Computed values

α-quartz SiO2 in P3221, F on O's site next to a vacancy of O, charge 0, spin 1/2, about C1 symmetry, nucleus: F with 1 Si at 1.59 Å, part of the defect, 2.83 Å from the atom with the most spin by DFT-HSE06 (remark: in a test radical the isotropic part was over 25% off the all-electron value) => isotropic ¹⁹F hyperfine coupling a 30.9 MHz, axial ¹⁹F hyperfine coupling b (A∥ = a + 2b) 6.48 MHz
4H-SiC, C_i–F_i, 4H polytype, charge -2, spin 1/2, about Cs symmetry, nucleus: F with 4 Si at 1.91 to 2.05 Å, part of the defect, 2.39 Å from the atom with the most spin by PBEsol on HSE06 geometries (remark: in a test radical the isotropic part was over 25% off the all-electron value) => isotropic ¹⁹F hyperfine coupling a -5.20 MHz, axial ¹⁹F hyperfine coupling b (A∥ = a + 2b) 3.49 MHz